DFT results

compound & space group & case & method & remark & result \\
\hline
(001) Sr$_8$N$_4$O surface & F-43m & 5.4 Å film & HISS+SOC & doubtful: it includes the strain energy of another functional's geometry & γ$_{surf}$ 0.44 J/m2 \\
beta-TiAl$_2$O$_5$ & - & Cr-on-Al substitution (CrAl), 12.5% Cr & DFT-r2SCAN & - & cell spin magnetic moment 3 μB; highest spin magnetic moment among all atomic sites 2.468 μB \\
(101) AuV$_8$ surface & I4/mmm & 11.6 Å film & MS0 & - & density of states within about 0.2 eV of the Fermi energy 1.164 states/eV per atom \\
Ba2AgO2F & R-3m & - & N12-SX & - & calculated bandgap 4.09 eV \\
Al$_2$Pt$_2$Co$_2$NbTi & C222 & - & DFT-PBEsol & - & B$_0$ 203 GPa \\
Ag2CuSnS4 & I-4 & - & DFT (LDA) & - & density of states within about 0.4 eV of the Fermi energy 0.552 states/eV per atom \\
Ba$_2$Se$_3$S & P1 & - & PET-OMat-S+D3(BJ) (machine-learned potential) & - & enthalpy of formation -1.43 eV per atom \\
CdRb$_2$Se$_2$O$_6$ & R-3m & Bi-on-Se substitution (BiSe), 1 in 6 & DFT-PBEsol & - & cell spin magnetic moment 1 μB; highest spin magnetic moment among all atomic sites 0.227 μB \\
Mo & - & (001) film, about 8 Å thick, with Nb for the outermost Mo & DFT-PBEsol & - & density of states within about 0.2 eV of the Fermi energy 1.080 states/eV per atom \\
Ga$_3$CuAs$_2$Se$_2$ & P-4m2 & S-on-As substitution (SAs), 1 in 8 & DFT-PBEsol & - & ΔE$_{sub}$ 0.15 eV \\
Pt$_5$Se$_8$Te$_2$ & P-1 & - & r2SCAN+D3(BJ) & - & unit-cell parameter a 3.798 Å; b 8.414 Å; c-axis length 11.08 Å \\
Ga$_2$NiZr$_6$ & P-62m & - & optB88-vdW & - & density of states within about 0.4 eV of the Fermi energy 1.101 states/eV per atom \\
(010) Pd$_8$Pt$_3$Mg$_2$ surface & P-1 & 11.8 Å film & rev-vdW-DF2 & - & work function Φ 4.54 eV \\
Bi$_3$Sn$_4$In$_4$Sb & P3m1 & - & MACE-MPA-0 (machine-learned potential) & - & enthalpy of formation 0.02 eV per atom \\
Al$_3$GaZn$_4$La$_2$ & C222 & Hf-on-La substitution (HfLa), 1 in 6 & DFT-PBEsol & doubtful & ΔE$_{sub}$ 2.04 eV \\
Ga$_2$NiRh$_3$ & P-3m1 & - & DFT-PBEsol & - & B$_0$ 222 GPa \\